First-principles data

r2SCAN+rVV10 predicts that trigonal Zn2NiAl2F14 (space group P-3) has a shear modulus of 18 GPa and a tensile modulus of 43 GPa.
r2SCAN+rVV10 gives trigonal TeSe (space group P3121) a shear modulus of 13 GPa and a tensile modulus of 34 GPa.
r2SCAN predicts that tetragonal W2OsGa (space group P4/nmm) has a shear modulus of 118 GPa and a tensile modulus of 309 GPa.
r2SCAN gives Ni2Ir3Zn3 (space group P4/mmm) a shear modulus of 101 GPa and a tensile modulus of 263 GPa.
r2SCAN+rVV10 predicts that Li2VS2 (space group P-3m1) has a shear modulus of 44 GPa and a tensile modulus of 107 GPa.
r2SCAN predicts that SrY11Zn2Se10 (space group P4/nmm) has a shear modulus of 43 GPa and a tensile modulus of 107 GPa.
r2SCAN predicts that rock salt lanthanum monoxide has a shear modulus of 66 GPa and a tensile modulus of 170 GPa.
r2SCAN predicts that VNi3 (space group Pmmn) has a shear modulus of 90 GPa and a tensile modulus of 240 GPa.